r²SCAN predicts that an O atom (neighbours Ga at 1.89 Å (which has 4 O), Ga at 1.96 Å (4 O), Ga at 2.01 Å (4 O); 1.77 Å from the defect) at an O vacancy (charge +2; the missing O was bonded to 2 Ga and 1 Zn; nearest metals Ga at 1.8 Å, Ga at 2.0 Å, Zn at 2.3 Å, Zn at 3.0 Å and Zn at 3.7 Å) in amorphous InGaZnO4 of low density (5.24 g/cm³) (remark: not checked against measurements; a learned potential made the glass; includes a lasting rearrangement of the glass; without the cell's charged background, about 0.2 eV higher per unit of positive charge; with the core hole its sign may differ) has an initial-state chemical shift of the O 1s binding energy from its mean in the defect-free film of 0.73 eV and an O 1s binding energy shift without final-state effects, relative to the same atom in the absence of the defect of 0.74 eV.